DFT results

PtCuAl4 (space group R-3m) by DFT-PBEsol -> lattice parameter along the a axis 4.111 Å, c-axis lattice parameter 20.16 Å
Mg1 S1 Se1 Sn1(11-20) surface (space group R3m, No. 160), 3.9 Å thick layer by DFT (LDA) -> electron affinity (EA) 3.22 eV
SnGeO4 (space group P-421m), (100) surface, 6.9 Å film by DFT-PBEsol -> surface energy per unit area 1.13 J m-2
rock-salt ScN(001) surface (space group Fm-3m, No. 225), 20.3 Å thick layer by DFT (LDA) -> surface energy per unit area 1.51 J m-2